Simulation summary

Formula & Space group & Theory & Incompressibility [GPa] \\
\hline
SrLa5Ni2N6 & P4/mmm & r2SCAN & 119 \\
ZrCo3Rh4 & I4/mmm & r2SCAN & 210 \\